Simulation summary

* monoclinic vanadium chloride (VCl2) (No. 12), applied [010]–[001] shear of +1.5%: r2SCAN+D3(BJ) Γ-point frequency of the computational cell's topmost phonon branch 317.6 1/cm, largest on-site spin moment 2.562 μB, E_strain 0.118 meV per atom, shear stress 0.119 GPa
* cubic gallium phosphide (GaP) (No. 205): PBEsol formation enthalpy -0.3 eV per atom; vs experiment: GaP (sphalerite, F-43m): formation enthalpy = -24.8 kcal/mol (298 K, from cell with red phosphorus, emf)
* Sr3Ti2HfO9 (P-3m1): r2SCAN (remark: doubtful) reciprocal of the direction-averaged inverse hole effective mass 1.219 m0
* rhombohedral AlH3K3Sb3Sc2 (No. 146): MS1 formation enthalpy -0.5 eV per atom
* CsSbCl6 (R-3), -1.2% biaxial strain in the (0001) plane: r2SCAN E_strain 0.603 meV per atom, half-trace of the in-plane stress tensor (compression negative) -0.276 GPa
* rhombohedral cesium indium iodide (CsInI2) (No. 166): M06-SX calculated lowest direct band-gap energy E_dir 3.499 eV
* CuAgHgSiTe4 (I-4): LDA volume 28 Å^3/atom
* Ag2Li2ZrO4 (C2/m): AM05 calculated band gap E_g 0.9 eV
* orthorhombic Zr-Mn-Fe-Rh compound Zr6Mn2FeRh3 (No. 65): PBEsol+DMFT maximum dynamically screened moment of a d shell in the paramagnetic state 0.556 μB, highest instantaneous on-site magnetic moment of the d electrons 1.829 μB, QP mass enhancement 1.342
* rhombohedral Sr-Pt-Cu compound Sr2PtCu (No. 160): HSE06 density of states N(E) averaged over approximately E_F ± 0.2 eV 0.661 states/eV per atom, average v_F 4.501 10⁵ m/s
* tetragonal cadmium arsenide (CdAs2) (No. 98): PBEsol (remark: without LO-TO splitting) highest-frequency Γ mode without LO–TO splitting 253 1/cm
* CuSiO3 (Pmma), +1% biaxial strain in the (001) plane: r2SCAN+D3(BJ) (remark: not the ground state) magnetization M 0.2 Bohr magnetons per atom